* Rh<sub>5</sub>Cu<sub>2</sub>SiB<sub>2</sub> in #127: DFT-r2SCAN partial DOS of Rh 4d states at E<sub>F</sub> per eV and Rh atom 0.50, partial DOS of Cu 3d states at E<sub>F</sub> per eV and Cu atom 0.28, partial DOS of Si 3p states at E<sub>F</sub> per eV and Si atom 0.18, partial DOS of B 2p states at E<sub>F</sub> per eV and B atom 0.14
* SrMg2GaSi in I4mm: DFT-r2SCAN partial DOS of Sr 4d states at E<sub>F</sub> per eV and Sr atom 0.26, partial DOS of Ga 4s states at E<sub>F</sub> per eV and Ga atom 0.020, partial DOS of Ga 4p states at E<sub>F</sub> per eV and Ga atom 0.60, partial DOS of Si 3p states at E<sub>F</sub> per eV and Si atom 0.20
* C14 TaCo<sub>2</sub> in #194: DFT-r2SCAN partial DOS of Ta 5d states at E<sub>F</sub> per eV and Ta atom 1.34, partial DOS of Co 3d states at E<sub>F</sub> per eV and Co atom 0.87
* Ca<sub>4</sub>YSe<sub>5</sub> in #87: r2SCAN+rVV10 partial DOS of Ca 3d states at E<sub>F</sub> per eV and Ca atom 0.28, partial DOS of Y 4d states at E<sub>F</sub> per eV and Y atom 1.01, partial DOS of Se 4p states at E<sub>F</sub> per eV and Se atom 0.033
* MgPd<sub>2</sub>ZnGa in #11: DFT-r2SCAN partial DOS of Pd 4d states at E<sub>F</sub> per eV and Pd atom 0.16, partial DOS of Zn 3d states at E<sub>F</sub> per eV and Zn atom 0.006, partial DOS of Ga 4s states at E<sub>F</sub> per eV and Ga atom 0.10, partial DOS of Ga 4p states at E<sub>F</sub> per eV and Ga atom 0.37
* La<sub>2</sub>Rh<sub>3</sub>Al<sub>9</sub> in #63: DFT-r2SCAN partial DOS of La 5d states at E<sub>F</sub> per eV and La atom 0.73, partial DOS of La 4f states at E<sub>F</sub> per eV and La atom 0.064, partial DOS of Rh 4d states at E<sub>F</sub> per eV and Rh atom 0.32, partial DOS of Al 3p states at E<sub>F</sub> per eV and Al atom 0.27
* GdMn<sub>4</sub>Al<sub>8</sub> in #139: DFT-r2SCAN partial DOS of Gd 5d states at E<sub>F</sub> per eV and Gd atom 0.40, partial DOS of Gd 4f states at E<sub>F</sub> per eV and Gd atom 0.023, partial DOS of Mn 3d states at E<sub>F</sub> per eV and Mn atom 0.83, partial DOS of Al 3p states at E<sub>F</sub> per eV and Al atom 0.19
* ordered Sr<sub>0.875</sub>Ca<sub>0.125</sub> in #225: DFT-r2SCAN partial DOS of Sr 4d states at E<sub>F</sub> per eV and Sr atom 0.57, partial DOS of Ca 3d states at E<sub>F</sub> per eV and Ca atom 0.35
* U<sub>2</sub>Co<sub>3</sub>Si in #194: DFT-r2SCAN partial DOS of U 6d states at E<sub>F</sub> per eV and U atom 0.24, partial DOS of U 5f states at E<sub>F</sub> per eV and U atom 1.45, partial DOS of Co 3d states at E<sub>F</sub> per eV and Co atom 0.39, partial DOS of Si 3p states at E<sub>F</sub> per eV and Si atom 0.18
* WMoCr in Amm2: DFT-r2SCAN partial DOS of W 5d states at E<sub>F</sub> per eV and W atom 0.30, partial DOS of Mo 4d states at E<sub>F</sub> per eV and Mo atom 0.37, partial DOS of Cr 3d states at E<sub>F</sub> per eV and Cr atom 0.48
* Hf<sub>2</sub>RuPd in #225: DFT-r2SCAN partial DOS of Hf 5d states at E<sub>F</sub> per eV and Hf atom 0.79, partial DOS of Ru 4d states at E<sub>F</sub> per eV and Ru atom 0.33, partial DOS of Pd 4d states at E<sub>F</sub> per eV and Pd atom 0.39
* Ca<sub>2</sub>ZrIr<sub>4</sub>Ga<sub>3</sub> in #115: DFT-r2SCAN partial DOS of Ca 3d states at E<sub>F</sub> per eV and Ca atom 0.22, partial DOS of Zr 4d states at E<sub>F</sub> per eV and Zr atom 0.97, partial DOS of Ir 5d states at E<sub>F</sub> per eV and Ir atom 0.48, partial DOS of Ga 4s states at E<sub>F</sub> per eV and Ga atom 0.053, partial DOS of Ga 4p states at E<sub>F</sub> per eV and Ga atom 0.37
* LuPdAl in #189: DFT-r2SCAN partial DOS of Lu 5d states at E<sub>F</sub> per eV and Lu atom 0.73, partial DOS of Lu 4f states at E<sub>F</sub> per eV and Lu atom 0.003, partial DOS of Pd 4d states at E<sub>F</sub> per eV and Pd atom 0.18, partial DOS of Al 3p states at E<sub>F</sub> per eV and Al atom 0.57
* FeRh<sub>2</sub> in #8: DFT-r2SCAN partial DOS of Fe 3d states at E<sub>F</sub> per eV and Fe atom 0.45, partial DOS of Rh 4d states at E<sub>F</sub> per eV and Rh atom 0.83
* WCrSi2 in P4mm: DFT-r2SCAN partial DOS of W 5d states at E<sub>F</sub> per eV and W atom 0.33, partial DOS of Cr 3d states at E<sub>F</sub> per eV and Cr atom 0.56, partial DOS of Si 3p states at E<sub>F</sub> per eV and Si atom 0.068
* Hf<sub>4</sub>IrCu in #123: DFT-r2SCAN partial DOS of Hf 5d states at E<sub>F</sub> per eV and Hf atom 0.42, partial DOS of Ir 5d states at E<sub>F</sub> per eV and Ir atom 0.43, partial DOS of Cu 3d states at E<sub>F</sub> per eV and Cu atom 0.083
* La<sub>7</sub>Ru<sub>3</sub> in #62: DFT-r2SCAN partial DOS of La 5d states at E<sub>F</sub> per eV and La atom 0.79, partial DOS of La 4f states at E<sub>F</sub> per eV and La atom 0.071, partial DOS of Ru 4d states at E<sub>F</sub> per eV and Ru atom 0.32
* ScTi<sub>2</sub>AlN in #123: DFT-r2SCAN partial DOS of Sc 3d states at E<sub>F</sub> per eV and Sc atom 0.65, partial DOS of Ti 3d states at E<sub>F</sub> per eV and Ti atom 1.37, partial DOS of Al 3p states at E<sub>F</sub> per eV and Al atom 0.096, partial DOS of N 2p states at E<sub>F</sub> per eV and N atom 0.065
* Ag<sub>2</sub>PF<sub>6</sub> in #15: DFT-r2SCAN partial DOS of Ag 4d states at E<sub>F</sub> per eV and Ag atom 0.008, partial DOS of P 3p states at E<sub>F</sub> per eV and P atom 0.00, partial DOS of F 2p states at E<sub>F</sub> per eV and F atom 0.001
* HfPt<sub>6</sub>Cu<sub>5</sub> in #65: DFT-r2SCAN partial DOS of Hf 5d states at E<sub>F</sub> per eV and Hf atom 0.25, partial DOS of Pt 5d states at E<sub>F</sub> per eV and Pt atom 0.31, partial DOS of Cu 3d states at E<sub>F</sub> per eV and Cu atom 0.16
* FeRh<sub>3</sub>Ir in #11: DFT-r2SCAN partial DOS of Fe 3d states at E<sub>F</sub> per eV and Fe atom 0.63, partial DOS of Rh 4d states at E<sub>F</sub> per eV and Rh atom 0.95, partial DOS of Ir 5d states at E<sub>F</sub> per eV and Ir atom 0.93
* ordered YMg<sub>0.5</sub>Zn<sub>1.5</sub> in #164: DFT-r2SCAN partial DOS of Y 4d states at E<sub>F</sub> per eV and Y atom 1.04, partial DOS of Zn 3d states at E<sub>F</sub> per eV and Zn atom 0.012
* AgNp2I8 in C2/m: r2SCAN+rVV10 partial DOS of Ag 4d states at E<sub>F</sub> per eV and Ag atom 0.18, partial DOS of Np 6d states at E<sub>F</sub> per eV and Np atom 0.027, partial DOS of Np 5f states at E<sub>F</sub> per eV and Np atom 0.90, partial DOS of I 5p states at E<sub>F</sub> per eV and I atom 0.20
* Y<sub>2</sub>V<sub>4</sub>Al<sub>3</sub>C<sub>3</sub> in #15: DFT-r2SCAN partial DOS of Y 4d states at E<sub>F</sub> per eV and Y atom 0.66, partial DOS of V 3d states at E<sub>F</sub> per eV and V atom 1.30, partial DOS of Al 3p states at E<sub>F</sub> per eV and Al atom 0.19, partial DOS of C 2p states at E<sub>F</sub> per eV and C atom 0.073